hybrid DFT (HSE06) run on ScAg2InO4 (P-3m1), (10-10) facet, film 14.0 angstroms in thickness finished: theoretical band gap = 1.96 eV
hybrid DFT (HSE06) run on Mg3Sc2SiO8 (Cm) finished: theoretical band gap = 5.63 eV
HSE03 run on AgCd2GaSe4 (Cm) finished: theoretical band gap = 0.49 eV [experimental value: AgCd2GaSe4 (phase not stated): band gap 1.74 eV (77 K, approximate value)]
hybrid DFT (HSE06) run on OsSbTe (P21/c), (001) surface, 9.2 Å film finished: theoretical band gap = 0.00 eV
HISS run on Ag5Sn (C2/m), (010) facet, film 8.8 angstroms in thickness finished: theoretical band gap = 0.00 eV
MS1 run on NaH3O2 (Pbca), nanosheet, 2 ML finished: theoretical band gap = 4.71 eV
GLLB-SC run on ordered Si0.5Ge0.5 (Pnnm) finished: theoretical band gap = 0.95 eV [experimental value: Si0.5Ge0.5 (alloy, amorphous): optical gap 1.43 eV (film, hydrogenated a-Si,Ge:H, about 50 at.% Ge, magnetron sputtered, Tauc plot)]
hybrid DFT (HSE06) run on Cs2K2OsO4 (C2/m), (010) facet, film 6.4 angstroms in thickness finished: theoretical band gap = 1.20 eV